DFT results

formula & space group & system & expt. & theory & result \\
\hline
FePtNi$_{2}$ & No. 47 & -2.4% biaxial strain in the (001) plane & - & DFT-LDA & a-axis lattice constant 2.520 Å; cell length b 3.390 Å; c-axis lattice parameter 5.311 Å; density ρ 13.48 g/cc; mean nearest-neighbor separation 2.452 Å; minimum first-shell coordination distance d$_{min}$ of Pt 2.520 Å \\
BaSrHf₂O₆ & Fm3̄m & at 7.5 GPa & - & GGA-PBE & a-axis lattice constant 8.220 Å; density ρ 8.107 g/cc; mean nearest-neighbor separation 2.225 Å; mean bond length between the Hf site and its 6 nearest neighbours 2.055 Å \\
PdPtGeSi & Pm & - & - & GGA-PBE & a-axis lattice constant 5.718 Å; cell length b 3.639 Å; c-axis lattice parameter 6.152 Å; density ρ 10.44 g/cc; mean nearest-neighbor separation 2.462 Å; angle β between the conventional lattice vectors a and c 90.49 degrees \\
MgCd$_{2}$ZnS$_{4}$ & No. 6 & +1.2% biaxial strain in the (001) plane & - & GGA-PBEsol & a-axis lattice constant 6.621 Å; cell length b 4.046 Å; c-axis lattice parameter 6.867 Å; density ρ 3.996 g/cc; mean nearest-neighbor separation 2.416 Å; minimum first-shell coordination distance d$_{min}$ of Cd 2.500 Å \\
BaCaTi$_{2}$O$_{6}$ & No. 38 & - & - & r2SCAN meta-GGA & a-axis lattice constant 7.797 Å; cell length b 5.580 Å; c-axis lattice parameter 5.634 Å; density ρ 5.002 g/cc; mean nearest-neighbor separation 2.023 Å \\
SiGe & No. 8 & - & - & GGA-PBE & a-axis lattice constant 14.29 Å; cell length b 3.981 Å; c-axis lattice parameter 6.520 Å; density ρ 3.638 g/cc; mean nearest-neighbor separation 2.404 Å; angle β between the conventional lattice vectors a and c 97.28 degrees \\
Hg$_{2}$SeTe & No. 160 & -2% uniaxial strain along [0001] & - & GGA-PBE & a-axis lattice constant 4.597 Å; c-axis lattice parameter 21.90 Å; density ρ 7.552 g/cc; mean nearest-neighbor separation 2.745 Å; minimum first-shell coordination distance d$_{min}$ of Se 2.692 Å; distance from selenium to the furthest atom in its first coordination sphere 2.765 Å \\
Au$_{2}$S & No. 224 & - & a = 5.02 Å (Cu2O type, metastable compound), density 11 g/cm³ (cubic, 298 K) & GGA-PBEsol & a-axis lattice constant 5.236 Å; density ρ 9.858 g/cc; mean nearest-neighbor separation 2.267 Å \\